First-principles data

When trigonal ordered AlTe0.25Se0.25S0.5 (space group P3m1, trigonal) (+3% uniaxial strain along [11-20], other dimensions held) is calculated with MACE-MPA-0+D3(BJ) (machine-learned potential), the energy relative to the unstrained structure is 4.370 meV/atom and the uniaxial stress (tension positive) is 1.840 GPa.
When rhombohedral sodium molybdenum oxide NaMoO3 (space group R-3c, rhombohedral) (-0.5% biaxial strain in the (0001) plane) is calculated with DFT-LDA, the DOS within ~0.2 eV of EF is 0.215 states/eV per atom, the energy relative to the unstrained structure is 0.474 meV/atom and the average of the two in-plane principal stresses (tension taken as positive) is -1.375 GPa.
We ran MACE-MPA-0 (machine-learned potential) on monoclinic GeCdZn2O4 (space group Pm, monoclinic) and found that its ΔHf is -1.32 eV atom⁻¹.
We ran DFT (PBEsol) on CuCo2CrO4 (space group C2/m) and found that its minimum distance from Cr to its nearest neighbors is 1.881 Å and its d_max from Cr to its first coordination shell is 1.881 Å.
We ran DFT-LDA on Sn2PbSi5 (space group Cmm2) (+1% biaxial strain in the (001) plane) and found that its computed band gap is 0.00 eV.
When Au (space group Fm-3m) is calculated with DFT (PBEsol), the DOS within ~0.2 eV of EF is 0.283 states/eV per atom, the mean magnitude of the group velocity on the Fermi surface is 13.39 10⁵ m/s, the arithmetic mean of the Voigt and Reuss shear moduli is 24.68 GPa, the Hill Young's modulus EH is 70.73 GPa, the elastic tensor component C11 is 194.9 GPa and the elastic tensor component C12 is 167.5 GPa. Experiment gives Au (Fm-3m) a shear modulus of 28 GPa (fcc, polycrystal), a Young's modulus of 80 GPa (fcc, 298 K), a C11 of 186 GPa (fcc, single crystal, 298 K) and a C12 of 157 GPa (fcc, single crystal, 298 K).
We ran DFT (PBE) on orthorhombic vanadium tantalum molybdenum oxide V2TaMoO8 (space group Cmmm, orthorhombic) (-1.5% uniaxial strain along [100]) and found that its DOS within ~0.4 eV of EF is 0.480 states/eV per atom, its spin polarization near the Fermi level is 81.19 %, its maximum local spin moment is 1.557 μ_B, its energy relative to the unstrained structure is 3.696 meV/atom and its uniaxial stress (tension positive) is -6.435 GPa.
We ran WC on a free-standing 2D crystal of CdSiSeTe2 (-1% uniaxial strain in its plane, at right angles to a shortest lattice vector) (remark: doubtful) and found that its DOS within ~0.2 eV of EF is 0.370 states/eV per atom.